DFT results

Task: estimate the r²SCAN on HSE06 geometries result for a vacancy on the O sublattice in rutile titanium(IV) oxide (P4_2/mnm) (charge +1, spin 1/2, about Cs symmetry, nucleus: Ti with 5 O at 1.75 to 1.98 Å, 2.84 Å from the atom with the most spin) (remark: hardly checked against measurements for such a metal; the defect's images may have set the spin's place; much of the isotropic part may be the PAW potential's error; its structure isn't quite that of the measured centre; the orbital term is left out, and may be large; in a test radical the isotropic part was over 25% off the all-electron value).
Answer: ⁴⁷Ti Fermi contact term a_iso -1.71 MHz

Task: estimate the DD-PBE0 on HSE06 geometries result for a vacancy on the N sublattice in β-trisilicon tetranitride (charge -2, spin 1/2, on the N site with 3 Si at a mean 1.74 Å, about Cs symmetry, nucleus: Si with 3 N at 1.79 to 1.82 Å and 1 Si at 2.47 Å, 2.47 Å from the atom with the most spin, mean of 2 alike).
Answer: integrated spin magnetization in the atom's Voronoi volume 0.187 electrons

Q: What does RPBE//rev-vdW-DF2 give for AlH2F adsorbed on the Al-terminated RuAl(100) surface (remark: the same calculation in rev-vdW-DF2 missed its lab check on binding energies)?
A: The G_ads (harmonic), 10 Pa, 200 °C is -0.56 eV, the G_ads (harmonic), 10 Pa, 300 °C is -0.29 eV and the G_ads (harmonic), 10 Pa, 400 °C is -0.03 eV.

Q: What does ωB97M-V//ωB97X-D3(BJ) give for the gas-phase ion-pair formation e⁻ + MoO2F2 → MoO2F⁺ + F⁻ + e⁻ (remark: not checked against measurements)?
A: The thermochemical threshold at 0 K is 11.85 eV.

Q: What does ωB97M-V//r²SCAN+rVV10 give for the ligand transfer F* + Si(CH3)4 → CH3* + SiF(CH3)3, which hands CH3 to a top Si atom (originally bonded to 3 O and 1 F) on amorphous SiO2 with 4.1 F per nm² (1.45 nm² cell) (remark: not checked against measurements; one patch of a glass that a learned potential made)?
A: The reactant adsorption energy before reaction (negative means binding) is -0.52 eV, the ΔE_rxn (separated reactants → separated products) is -0.25 eV, the reaction energy with products still adsorbed, relative to the separated reactants is -0.64 eV and the desorption energy of the product molecule is 0.39 eV.

Task: estimate the r²SCAN+rVV10 result for the reaction O-H* + MoO2Cl2 → O-MoO2Cl* + HCl at a full inhibitor layer of butanethiol (bound by BuSH + OH* → C4H9S* + H2O; 3.1 per nm²), less one molecule per cell, on a-Ta2O5 slab with 4.7 surface OH per nm² (simulation cell cross-section 1.27 nm²) (remark: not checked against measurements; an unconfirmed saddle; one patch of a glass that a learned potential made; the slab has a lower form).
Answer: apparent activation energy relative to the separated reactants -0.39 eV, activation energy from the adsorbed state 0.59 eV and ΔETS, inhibited minus uninhibited surface, each at its best site 0.86 eV

Q: What does DLPNO-CCSD(T)/CBS//B3LYP-D4 plus ωB97M-V/SMD solvation with no outer waters give for the uptake of dissolved HF by the aqueous [VOF2(HF)(H2O)2]⁺ cation to form [VOF2(HF)2(H2O)]⁺ with loss of one H2O (remark: not checked against measurements, and ωB97M-V/SMD's mean absolute error on binding constants is 8.1 log units)?
A: The logarithm of the equilibrium constant (log_10 K) at 25 °C is -10.9.

Task: estimate the HSE06+rVV10 on r²SCAN+rVV10 geometries result for one Co atom on suspended single-layer 1T-PtSe2 with a closest-spaced pair of V_Se, one per face (remark: not checked against measurements; leaving the opening costs more).
Answer: trans-sheet penetration energy barrier measured from the as-landed position 0.74 eV

Q: What does HSE06 ΔSCF on r²SCAN+rVV10 geometries give for a surface Hf atom (bonded to 6 O, and to O of the adsorbate; 1.3 Å below the adsorbate-free surface's top heavy atom; one of 2 alike) beside reacted acetylacetone (enol) (split into C5H7O2 (on Hf) and H (on O)) on bare monoclinic HfO2(-111) (coverage 0.76 per nm²) (remark: its lab check passed, but had no case like this; its calibration, in a metal, may not carry over; other products may be lower; less sure for a transition metal in a compound)?
A: The Hf 4f7/2 XPS peak position on a binding-energy scale zeroed at the adsorbate-free surface's vacuum level and calibrated with one measured line is 21.65 eV.

Task: estimate the r²SCAN+rVV10 result for the reaction Hf* + F* + HBr(g) → HfBr* + HF(g) at a top Hf atom (originally bonded to 6 F) on amorphous HfF4 (1.39 nm^2 surface supercell) (remark: not checked against measurements; one site of one small amorphous model).
Answer: reaction energy of the ligand's uptake 0.17 eV

Task: estimate the ωB97M-V/C-PCM//B3LYP-D4 result for H3PO4-assisted hydrolysis of the Si–N bond in the silicon nitride cluster model Si(NH2)2F-N(SiH3)2 in aqueous solution (associative pathway, 3 additional explicit waters, etchant concentration 1 mol/L) (remark: this method missed its lab check; ωB97M-V's Si-N barriers are far below those from measured etch rates).
Answer: activation free energy at 25 °C (largest rise from the reactants or any earlier minimum) 35.7 kJ mol⁻¹ and log10(k_Eyring/s⁻¹) per bond at 25 °C with 1 mol/L etchant 6.5

Task: estimate the DFT-PBEsol result for Pt replacing In in IGZO (R3m) (ordered structure, +1 charge state) (remark: its small supercell probably lowers the symmetry).
Answer: separation between the platinum atom and each of its 6 nearest oxygen atoms 2.04 Å and Pt–O stretching force constant for the 6 nearest O neighbors 10.1 eV/Å²

Q: What does DFT-HSE06 give for the Re_Mo defect in freestanding single-layer 2H-MoS2 at +4% biaxial strain (remark: depends on the cell's size; a hybrid suits the metal reservoir poorly; not checked against measurements)?
A: The uncharged-defect formation energy (μ_Re from hcp Re, μ_Mo from bcc Mo) is 1.59 eV.

Q: What does PBE0-D3(BJ)//ωB97X-D3(BJ) give for the dipolar dissociation (DD) channel e⁻ + OsO4 → O⁻ + [OsO3]⁺ + e⁻ (gas phase) (remark: not checked against measurements)?
A: The thermochemical threshold at 0 K is 14.25 eV.

Task: estimate the HSE06 ΔSCF on r²SCAN geometries result for Na on Ga's site in wurtzite GaN (P63mc) (charge -2, atom: Ga with 4 N at 1.87 to 1.97 Å, 3.2 Å from the defect) (remark: such values missed their lab check, which had only other elements).
Answer: Ga 2p binding energy shift with respect to the pristine bulk -0.98 eV

Q: What does PBE0-D3(BJ) give for the gas-phase reaction In(CF3)Cl2 → In(CF3)Cl + Cl (remark: not checked against measurements)?
A: The bond-breaking enthalpy at 298 K is 359.2 kJ mol⁻¹ and the ΔS(298 K, 1 bar) for the reaction is 129 J/(mol K).

Q: What does PBE0-D3(BJ)//ωB97X-D3(BJ) give for the reactant complex of the gas-phase ligand exchange RhCl3 + BH3 → RhHCl2 + BH2Cl (singlet) (remark: not checked against measurements; a ground state's spin is unsure)?
A: The ΔH(298 K) relative to separated reactants is -97.7 kJ mol⁻¹.

Task: estimate the DFT-PBEsol result for aluminum at the Σ9 (221)[1-10] symmetric tilt grain boundary in fcc iridium (A = 0.89 nm² per solute) (remark: only its sign in r2SCAN was checked against measurements).
Answer: free-surface minus interface segregation energy per solute atom (Rice-Wang, negative = embrittling), with the most stable site on either fracture surface -0.79 eV

Q: What does ωB97M-V//ωB97X-D3(BJ) give for the gas-phase dissociative electron attachment e⁻ + CuCl(PF3) → Cu(PF3)⁻ + Cl (remark: not checked against measurements)?
A: The thermochemical threshold at 0 K is 3.70 eV.

Task: estimate the transition-state theory on PBE0-D3(BJ) result for the gas-phase reaction BiH2Ph → BiH + C6H6 (remark: not checked against measurements; the products need a change of spin).
Answer: lg(k∞/s⁻¹) at T = 200 °C 0.4, lg(k∞/s⁻¹) at T = 300 °C 2.6 and lg(k∞/s⁻¹) at T = 400 °C 4.2

Q: What does PBEsol (partly with r²SCAN force constants) + T-matrix and Boltzmann transport give for Cu on Al's site in α-Al2O3 (R-3c) (charge -2, Cu relaxed off the site, no free-carrier scattering, 1e20 defects/cm³, averaged over directions) (remark: the same calculation in r2SCAN missed its lab check on dopants that give free carriers; may not be converged in the phonon mesh)?
A: The phonon thermal conductivity at room temperature with the defect's mass mismatch but unchanged force constants is 32.7 W m⁻¹ K⁻¹.

Q: What does ωB97X-D3(BJ) give for the gas-phase oxidative addition Rh(C2H4)(acac) + NH3 → RhH(C2H4)(acac)(NH2) (acac: acetylacetonate)?
A: The entropy of activation at 298 K and 1 bar (singlet pathway, from separated reactants) is -156.0 J/(mol K) and the vibrational zero-point component of Δ‡H on the singlet PES referenced to the separated reactants is 0.1 kJ mol⁻¹.

Q: What does PBEsol at r²SCAN's lattice give for a complex of a vacancy on the O sublattice and H in an interstitial position in rhombohedral lanthanum aluminum oxide (charge +1, C2 symmetry, local vibrational mode: the 2nd highest of 3) (remark: the H fills the vacancy)?
A: The harmonic mode frequency ω (80-site supercell, Brillouin zone sampled at one point) is 979 cm⁻¹.

Q: What does transition-state theory on PBEsol with r²SCAN+rVV10's prefactor give for an adsorbed Ru monomer on a pseudomorphic Nb double layer on Mo(110) (remark: not checked against measurements; the added element's arrangement is assumed)?
A: The rate constant k_hop(25 °C) per path, easiest direction is 45000 s⁻¹, the rate constant k_hop(100 °C) per path, easiest direction is 1.5e+06 s⁻¹, the rate constant k_hop(250 °C) per path, easiest direction is 7.6e+07 s⁻¹ and the rate constant k_hop(400 °C) per path, easiest direction is 6.8e+08 s⁻¹.

Task: estimate the a mean-field microkinetic model on r²SCAN+rVV10//rev-vdW-DF2 (worse than guessing on published processes) result for thermal ALD of Mo3Si on Si-terminated Mo3Si(110) from MoO2Cl2, then SiH3CH3 (doses: 10 Pa for 2 s then 100 Pa for 10 s, with 5 s purges) (remark: this model missed its lab check; some by-products' volatility is assumed; saturation is unsure, as dense layers rebuild the surface; no growth of Mo3Si, with solid C favoured; that may be false, as this functional puts deposition too far uphill; not yet steady).
Answer: net Mo growth per cycle at 200 °C 0.00 atoms/nm² and net Si growth per cycle at 200 °C 0.00 atoms/nm²

Task: estimate the r²SCAN with HSE06 band edges result for In on B's site in cubic BAs (F-43m) (in the growth that favours it most, with chemical potentials relative to the elements of -0.78 eV for In and -0.24 eV for B) (remark: not converged with the cell's size; the defect may not keep this charge in a larger cell; not checked against measurements).
Answer: formation energy in the +2 charge state with the Fermi level at the valence band maximum 4.15 eV and formation energy in the +1 charge state with the Fermi level at the valence band maximum 3.72 eV

Task: estimate the detailed balance with unit sticking on optB88-vdW//rev-vdW-DF2 result for Al(CH3)ClI adsorbed on the Al-terminated Al3Ti(110) surface (remark: the same calculation in rev-vdW-DF2 missed its lab check on binding energies; some starts fell apart, so it may be short-lived).
Answer: log10 k_des (s⁻¹) at 200 °C -1.8, log10 k_des (s⁻¹) at 300 °C 1.5 and log10 k_des (s⁻¹) at 400 °C 3.8

Task: estimate the scalar-relativistic r²SCAN result for an isolated system of one neutral gold atom and one neutral lead atom (unrestricted formalism, lowest electronic state obtained).
Answer: net number of unpaired electrons at 1 Å 1, net number of unpaired electrons at 1.1 Å 1, net number of unpaired electrons at 1.2 Å 1, net number of unpaired electrons at 1.3 Å 3, net number of unpaired electrons at 1.4 Å 3 and net number of unpaired electrons at 1.5 Å 3

Task: estimate the DFT-PBEsol result for Ni_5/c-TaN(100) (clean surface, distorted cubic substrate) (not reacted with the substrate) (remark: the same calculation in r2SCAN+rVV10 missed its lab check; a soft, vacancy-free slab, unlike the real crystal; the flat form isn't level).
Answer: energy of the heaped or upright form less the flat-lying form -0.04 eV

Task: estimate the TASK on r²SCAN geometries result for InGaZnO4 in the R3m structure with 11.1% Ti occupancy of the Zn positions (dopant density 1.4×10²¹ cm⁻³) (crystal with separate Ga and Zn layers, neutral dopants in a periodic supercell, undoped r2SCAN lattice parameters, without SOC) (remark: not checked against measurements).
Answer: Fermi level relative to the conduction band minimum of the undoped host at the same electron concentration with a jellium background 1.261 eV

Q: What does DFT-r2SCAN give for InGaZnO4 in the R3m structure with 6.25% Se occupancy of the O positions (dopant density 3.1×10²¹ cm⁻³) (crystal with Ga and Zn in separate layers, periodic array of neutral dopants, site beside 1 Ga and 3 Zn, at the undoped r2SCAN lattice, site symmetry 3m, no spin-orbit coupling) (remark: not checked against measurements; another form is close in energy, and other methods may prefer it; the valence band edge is ill-defined)?
A: The doping shift ΔEv of the lowest-energy component of the split VB edge is -1.233 eV, the spectral weight in the lowest-energy level arising from valence band edge splitting is 8 %, the change in energy with doping of the next-to-lowest level arising from valence band edge splitting is -0.468 eV, the spectral weight carried by the second-lowest component of the split valence band maximum is 20 %, the shift on doping of the third-lowest level into which the valence band edge splits is 0.676 eV and the spectral weight of the third-lowest level into which the valence band edge splits is 46 %.

Task: estimate the CCSD(T)//ωB97X-D3(BJ) result for the gas-phase DI process e⁻ + GeCl(OH)3 → 2e⁻ + GeCl(OH)2⁺ + OH (remark: not checked against measurements).
Answer: thermochemical threshold at 0 K 12.40 eV